At the r2SCAN with semicore states level, an O atom (bonded to 1 In and 2 Ga at 1.81 to 2.14 Å) in amorphous indium gallium oxide with an atomic In:Ga ratio of 1:1 (non-defective cell, melt-quench realization 5) (remark: such values missed their lab check; a learned potential made the glass) shows an oxygen-17 quadrupolar coupling C_Q of 4.97 MHz.
According to DFT-PBEsol, one W adatom on Si(111):F (one F on each surface Si) (remark: the same calculation in r2SCAN+rVV10 missed its lab check on barriers; the adatom is metastable, as it's lower once it enters or rearranges the surface; it may sink or react before it hops; an idealized termination) has an adatom migration barrier for hopping in the most favorable direction of 1.577 eV.